{"formula": "monoclinic hafnium dioxide", "sg": "P2_1/c", "case": "defect pair of yttrium on the hafnium site and an oxygen vacancy defect, charge -1, on the O site with 3 Hf at 2.04 to 2.14 Å, atom: Hf with 6 O at 2.05 to 2.36 Å, 2.0 Å from the defect", "xc": "PBEsol ΔSCF on r2SCAN geometries", "remark": "such values missed their lab check, which had only other elements; the frozen core may make Hf's shifts 10 to 20% too large", "core-level Hf 4f binding-energy shift (relative to the perfect crystal) [eV]": -0.61}
{"formula": "baddeleyite (zirconium oxide)", "case": "defect pair of germanium on the zirconium site and an oxygen vacancy defect, charge +1, spin 1/2, on the O site with 3 Zr at a mean 2.09 Å, about C1 symmetry, nucleus: O with 1 Ge at 2.09 Å and 3 Zr at 2.15 to 2.29 Å, 2.09 Å from the atom with the most spin", "xc": "PBEsol on HSE06 geometries", "remark": "this charge is never the stable one", "isotropic ¹⁷O hyperfine coupling a [MHz]": -64.2, "axial ¹⁷O hyperfine coupling b (A∥ = a + 2b) [MHz]": -14.7, "quadrupole coupling eQVzz/h of ¹⁷O [MHz]": -2.77, "net spin on the atom (in its Voronoi cell) [electrons]": 0.102}
{"formula": "a single Nb adatom on bare RuAl(110)", "case": "unreacted with the surface", "xc": "RPBE", "remark": "the same calculation in r2SCAN+rVV10 missed its lab check", "binding energy against the free atom (positive if bound) [eV]": 5.87}
{"formula": "a bilayer of GaSe-type GaInTe2 (Te-In-Ga-Te from the bottom) on GaSe-type GaInTe2 (Te-Ga-In-Te from the bottom) in AbbA BaaB stacking", "case": "sites lettered from the bottom, anions in capitals", "xc": "rev-vdW-DF2", "remark": "not checked against measurements; sensitive to the choice of valence shells", "interlayer spacing between the facing atomic planes [Å]": 3.329}
{"formula": "clean TiN(100) surface", "case": "one impact of a neutral 25 eV Kr atom, θ = 0°, aim point 0.1 Å from the topmost Ti, impact parameter 0.10 Å to an Ti at depth 0.2 Å and 0.10 Å to an N at depth 2.2 Å, T = 0 K, depth positive below the host's top atom, negative above", "xc": "r2SCAN molecular dynamics", "remark": "one trajectory, not a mean", "distance from the projectile to its nearest atom (at 77.2 fs) [Å]": 2.57, "distance from the projectile to its nearest atom (at 110.7 fs) [Å]": 2.33, "distance from the projectile to its nearest atom (at 131.1 fs) [Å]": 2.55, "distance from the projectile to its nearest atom (at 148 fs) [Å]": 3.07, "distance from the projectile to its nearest atom (at 185.3 fs) [Å]": 4.10, "distance from the projectile to its nearest atom (at 202.2 fs) [Å]": 4.66}
{"formula": "silicon", "case": "defect pair of a substitutional gold atom and manganese in an interstitial position, charge -1, spin 5/2, about C3v symmetry, nucleus: Si with 4 Si at 2.32 to 2.36 Å, 4.82 Å from the atom with the most spin, mean of 3 alike", "xc": "r2SCAN on HSE06 geometries", "remark": "sensitive to the k-mesh", "net spin on the atom (in its Voronoi cell) [electrons]": 0.044}
{"formula": "near-interface O interstitial in HfO2/Si(001)", "case": "0.7 Å into the Si from interface 1, the upper (001) face of Si against HfO2, bonded to 2 Hf + 1 Si at charge 0, bonded to 3 Hf at charge -2", "xc": "DFT (r2SCAN)", "remark": "one site in one model; shallow levels aren't counted; the defect moves or rebonds away from this site", "stable charge across the gap of Si [e]": 0.00}
{"formula": "bare (10-10) β-Si3N4", "case": "S atom (bonded to 2 H, and to Si of the surface) of intact adsorbed H2S, adsorption density 0.76 nm⁻²", "xc": "r2SCAN+rVV10", "bond length S-H [Å]": 1.35, "bond length S-Si (to the surface) [Å]": 2.37, "height above the adsorbate-free surface's top heavy atom [Å]": 2.6}
{"formula": "vacuum-separated ZrO2 (111) slab containing 6 cation layers and constructed from the monoclinic structure (space group P21/c)", "case": "Y-doped in the first subsurface cation layer, 2 Y on Zr sites and 1 oxygen vacancy per 49 Å², unpassivated", "xc": "r2SCAN on r2SCAN+rVV10 geometries", "remark": "not checked against measurements", "solution energy (taking up bixbyite Y2O3 and giving off monoclinic ZrO2) [eV per Y]": 0.102, "change on doping in the vacuum-level step (face near the dopants minus far face) [eV]": -0.74}
{"formula": "CdTe (F-43m) with Br on 1.56% of the Te sites (2.3×10²⁰ cm⁻³)", "case": "periodic array of neutral dopants, at the undoped r2SCAN+rVV10 lattice, no spin-orbit coupling", "xc": "DFT (r2SCAN)", "remark": "not checked against measurements", "shift of the valence band edge on doping (aligned at the host's cores) [eV]": -0.025, "spectral weight kept by the valence band edge [%]": 97, "share of the valence band edge on Br [%]": 0.2, "shift of the conduction band edge on doping (aligned at the host's cores) [eV]": -0.062, "spectral weight kept by the conduction band edge [%]": 97, "share of the conduction band edge on Br [%]": 0.6}
{"formula": "clean Cu(111)", "case": "O atom (bonded to C and Si, and to Cu of the surface) of intact adsorbed Si(OEt)4, adsorption density 0.67 nm⁻²", "xc": "r2SCAN+rVV10", "bond length O-C [Å]": 1.45, "bond length O-Si [Å]": 1.63, "bond length O-Cu (to the surface) [Å]": 2.35, "height above the adsorbate-free surface's top heavy atom [Å]": 2.4}
{"formula": "amorphous oxide of In and Zn in the atomic ratio 1:2", "case": "In atom (bonded to 5 O; 3.53 Å from the defect) at an O vacancy (charge 0; the missing O was bonded to 2 In and 2 Zn; nearest metals In at 1.5 Å, Zn at 1.9 Å, Zn at 2.4 Å, In at 2.5 Å and Zn at 2.9 Å)", "xc": "HSE06 on r2SCAN geometries", "remark": "such values missed their lab check, which had only other elements; a learned potential made the glass; includes a lasting rearrangement of the glass", "quadrupole coupling C_Q of ¹¹⁵In [MHz]": 145}
{"formula": "non-crystalline In–Ga–Zn oxide with [In]:[Ga]:[Zn] = 2:1:3", "case": "O atom (of a hydroxyl; neighbours Ga at 1.89 Å (which has 5 O), Zn at 1.95 Å (4 O); H at 0.985 Å; 0.99 Å from the defect) at interstitial H (charge -1; as a hydroxyl; nearest metals Zn at 2.4 Å, Zn at 2.5 Å, Ga at 2.5 Å, In at 2.8 Å and Ga at 3.0 Å)", "xc": "HSE06 on r2SCAN geometries", "remark": "such values missed their lab check; a learned potential made the glass; metals trap two of the electrons, and in HSE06 such forms are almost never as stable as charge +1; includes a lasting rearrangement of the glass", "quadrupole coupling C_Q of ¹⁷O [MHz]": 6.06, "field-gradient asymmetry η": 0.76}
{"formula": "amorphous In-Ga oxide (In:Ga = 1:2)", "case": "O atom (bonded to 1 In and 3 Ga; 3.97 Å from the defect) at interstitial H (charge +1; as a hydroxyl; nearest metals Ga at 2.3 Å, Ga at 2.4 Å, In at 2.5 Å, Ga at 3.0 Å and In at 3.0 Å)", "xc": "LAK on r2SCAN geometries", "remark": "such values missed their lab check; a learned potential made the glass", "quadrupole coupling C_Q of ¹⁷O [MHz]": -1.29}
{"formula": "α-cristobalite SiO2(101) with 4.9 OCH3 per nm²", "case": "Al atom (in C2H6Al; bonded to 2 C, and to 2 O of the surface) of reacted AlMe3 (split into C2H6Al (on O) and C2H6 (with CH3 from the slab, with no bond to the surface)), coverage 0.61 per nm²", "xc": "HSE06 ΔSCF on r2SCAN+rVV10 geometries", "remark": "not checked against measurements; other products may be lower", "core-level Al 2p3/2 binding-energy shift (relative to Al bonded to 3 C in gaseous AlMe3) [eV]": -1.55}
{"formula": "dissociation of adsorbed C2H5 into adsorbed CH3 and CH2 on the Al-terminated (110) surface of D0₂₃ ZrAl3", "xc": "r2SCAN+rVV10//rev-vdW-DF2", "remark": "the same calculation in rev-vdW-DF2 missed its lab check", "activation barrier from the adsorbed reactant [eV]": 1.83}
{"formula": "zirconium disilicide", "sg": "Cmcm", "case": "vacancy-mediated molybdenum diffusion, substitutional on the Zr site, bound to V_Zr, lattice parameters c < a < b", "xc": "RPBE on r2SCAN geometries", "remark": "the same calculation in r2SCAN missed its lab check; an upper bound", "activation energy of diffusion at a fixed vacancy concentration [eV]": 4.08}
{"formula": "h-BN", "sg": "P63/mmc", "case": "N on B's site next to O on N's site, at the measured lattice, charge 0, spin 1/2, about Cs symmetry, nucleus: B with 1 O at 1.37 Å and 2 N at 1.43 to 1.45 Å, 2.9 Å from the atom with the most spin, mean of 2 alike", "xc": "hybrid DFT (HSE06)", "remark": "in a test radical the isotropic part was over 25% off the all-electron value", "isotropic ¹¹B hyperfine coupling a [MHz]": -0.12, "axial ¹¹B hyperfine coupling b (A∥ = a + 2b) [MHz]": 0.68}
{"formula": "Zr on W's site in amorphous Ta40W35Si25", "case": "mean over sites", "xc": "DFT (r2SCAN)", "remark": "a learned potential made the glass", "Bader charge of Zr [e]": 1.17, "Bader volume of Zr [Å³]": 13.6, "magnetic moment of Zr [μB]": 0, "distance from Zr to its nearest atom [Å]": 2.54}
{"formula": "SiH3CH3(a) → SiH2CH3(a) + H(a) on Si-terminated Mo3Si(110) predosed to a coverage of 7.4 Br atoms/nm²", "case": "1.35 nm² surface supercell", "xc": "harmonic transition-state theory on r2SCAN+rVV10//rev-vdW-DF2", "remark": "the same calculation in rev-vdW-DF2 missed its lab check on clean surfaces' barriers; the layer rearranges into a higher form than its reference, and a lower one may exist", "log10 of the forward rate constant in s⁻¹ (200 °C)": 1.4, "log10 of the forward rate constant in s⁻¹ (300 °C)": 3.0, "log10 of the forward rate constant in s⁻¹ (400 °C)": 4.2, "log10 of the backward rate constant in s⁻¹ (300 °C, per site at unit coverages)": 6.5, "log10 of the reaction probability per collision from the gas (300 °C, if the layer doesn't block it)": -9.7}
{"formula": "decomposition of AlCl3* to AlCl2* + Cl* on Al/Ni-terminated NiAl(110) preloaded with 3.0 (EtCp)/nm²", "case": "1.64 nm² surface supercell", "xc": "harmonic transition-state theory on optB88-vdW//rev-vdW-DF2", "remark": "the same calculation in rev-vdW-DF2 missed its lab check on clean surfaces' barriers; any barrier to entering the layer is left out; may be too fast, as any rise to the separated fragments isn't counted", "log10 of the reaction probability per collision from the gas (300 °C, if the layer doesn't block it)": 0.0}
{"formula": "AgCl (100)", "case": "reaction Ag* + Cl* + PMe3(g) → Ag vacancy + AgCl(PMe3)(g) at a top Ag atom (originally bonded to 4 Cl), surface unit cell of 1.81 nm²", "xc": "RPBE//r2SCAN+rVV10", "remark": "not checked against measurements; the whole slab distorted, so it may not be the real surface", "overall reaction energy per atom removed [eV]": -0.66}
{"formula": "reaction Hf(cyclo[CCHCHCHCH])CpCl* → HfCpCl* + cyclo[CCHCHCHCH]* on Hf/N-terminated HfN(100)", "xc": "rev-vdW-DF2", "remark": "this method puts whole depositions too far uphill", "reaction energy (each species adsorbed separately) [eV]": 0.80}
{"formula": "amorphous oxide of In and Ga in the atomic ratio 1:5", "case": "Ga atom (bonded to 4 O; 3.85 Å from the defect) at an O vacancy holding one H (charge -1; as H on metal; the missing O was bonded to 1 In and 2 Ga; nearest metals In at 1.9 Å, Ga at 2.0 Å, Ga at 2.8 Å, Ga at 3.5 Å and Ga at 3.6 Å)", "xc": "DFT (r2SCAN)", "remark": "such values missed their lab check; a learned potential made the glass; it may ionize in a larger cell; metals trap two of the electrons, and in HSE06 such forms are almost never as stable as charge +1", "quadrupole coupling C_Q of ⁷¹Ga [MHz]": -11.8, "field-gradient asymmetry η": 0.63}